Compound	System	Method	Remark	Result
clean (-111)-oriented monoclinic HfO₂ surface	F atom (bonded to C; F-C 1.36 Å; one of 4 alike) of intact adsorbed hexafluorobutadiene, at a coverage of 0.76/nm²	PBEsol ΔSCF on r2SCAN+rVV10 geometries	not checked against measurements; at best metastable, as a reacted form is lower	core-level F 1s binding-energy shift (relative to F bonded to C in gaseous C4F6, a mean over 4 such atoms) -2.18 eV
clean α-Al₂O₃(0001) surface	F atom (bonded to Al of the surface) of intact adsorbed SF4, at a coverage of 0.73/nm²	r2SCAN ΔSCF on r2SCAN+rVV10 geometries	not checked against measurements; partly dissociated, with a bond stretched by over 18%; at best metastable, as a reacted form is lower; less sure, as electrons probably drifted into a level that the hole pulls down	core-level F 1s binding-energy shift (relative to F bonded to S in gaseous SF4, 1.66 Å from its heavy neighbour) -1.96 eV; final-state (screening) part of the F 1s shift (relative to F bonded to S in gaseous SF4, 1.66 Å from its heavy neighbour) -1.66 eV